DFT results

At the r²SCAN + spin-orbit coupling level, apatite-type Sr5V3O12Br shows a spin splitting of the valence band of 0.00 meV, a k-linear spin-splitting coefficient of the valence band of 0.00 eV Å, a conduction band spin-splitting energy of 0.00 meV and a k-linear conduction-band spin-splitting coefficient of 0.00 eV Å.

According to r2SCAN meta-GGA, Y2Pt6Ga [C2/m, No. 12] has a bare conduction-electron plasma energy Ep of 3.85 eV, a smallest eigenvalue of the unscreened plasma frequency tensor of 3.55 eV, a lowest volume plasmon energy Ep of 12.78 eV, a localized surface plasmon resonance quality factor −ε1/ε2 at 633 nm of 0.04, a fraction of incident sunlight absorbed by an opaque specimen of 42 % and a VLT (10 nm film) of 19 %.

According to r2SCAN meta-GGA, the Mössbauer hyperfine parameters of 193Ir in Y2Ru2Ir3B4 [Fmmm, No. 69] has a mean IS (vs. metallic Ir) of 0.89 mm/s.

At the r2SCAN meta-GGA level, CaCu2In5 [Immm, No. 71] shows a plasma energy of 5.06 eV, a r.m.s. Fermi speed of 9.21 ×10⁵ m/s, a ρ0λ product of 18.5 ×10⁻¹⁶ Ω m², an ωp,min of 4.38 eV, a maximum plasma energy ħω_p of 5.97 eV and a product of resistivity and electron mean free path along the most favourable axis of 13.7 ×10⁻¹⁶ Ω m².

According to r2SCAN meta-GGA, NiCu2Zn9 [P-1, No. 2] has an energy width ΔE of the hyperbolic window of 0.00 eV and a mean interband ε″ (800–2500 nm) of 20.

According to r²SCAN + spin-orbit coupling, C13H9ClO4 [P2_1, No. 4] has a spin splitting of the valence band of 0.00 meV and a conduction band spin-splitting energy of 0.00 meV.

According to r²SCAN+rVV10, K3LiNp2Se6 [C2/m] has a shortest Np–Se distance of 2.84 Å, a shortest Li–Se distance of 2.92 Å and a shortest K–Se distance of 3.23 Å.

According to r²SCAN+U, CrIrO4 [P2/c] has a volume per atom of 10.1 Å³/atom.

According to r2SCAN meta-GGA, Fe2AlB2 MAB phase has a heat of formation of -0.31 eV per atom.

At the r²SCAN+rVV10 level, In(NH3)2F3 [C2/m] shows a heat of formation of -1.27 eV per atom.

According to r²SCAN + spin-orbit coupling, AcTaS4 [I41/amd] has a spin splitting of the valence band of 0.00 meV, a k-linear spin-splitting coefficient of the valence band of 0.00 eV Å, a conduction band spin-splitting energy of 0.00 meV and a k-linear conduction-band spin-splitting coefficient of 0.00 eV Å.

At the r2SCAN meta-GGA level, ScZrNi2Sn2 [R3m, No. 160] shows a Sn 5s PDOS per atom integrated over occupied states of 1.4, a centre of gravity of the occupied Sn 5s states with respect to the Fermi energy of -7.40 eV, a Sn 5p PDOS per atom integrated over occupied states of 3.2 and a centre of gravity of the occupied Sn 5p states with respect to the Fermi energy of -2.22 eV.